crystal & space group & system & theory & result \\
\hline
InGa2 & R-3m & - & DFT-PBEsol & (ρλ)_ab 11.29 10⁻¹⁶ Ω m²; ρ$_0$ × λ (∥ c) 8.116 10⁻¹⁶ Ω m² \\
Hf$_2$RuNi & P4/mmm & using the Hf$_2$RuRh cell parameters & DFT-PBEsol & (ρλ)_ab 12.01 10⁻¹⁶ Ω m²; ρ$_0$ × λ (∥ c) 7.650 10⁻¹⁶ Ω m² \\
TaCu & P$\bar{6}$m2 & - & r²SCAN+D3(BJ)-ATM & (ρλ)_ab 9.645 10⁻¹⁶ Ω m²; ρ$_0$ × λ (∥ c) 10.24 10⁻¹⁶ Ω m² \\
BaYZn & P4/mmm & - & DFT-PBEsol & (ρλ)_ab 14.90 10⁻¹⁶ Ω m²; ρ$_0$ × λ (∥ c) 35.46 10⁻¹⁶ Ω m²; ν (Hill average) 0.234; longitudinal sound speed in the polycrystalline material 3.269 km s⁻¹; v$_t$ (polycrystal) 1.927 km s⁻¹; Debye temperature from elastic constants 201.9 K \\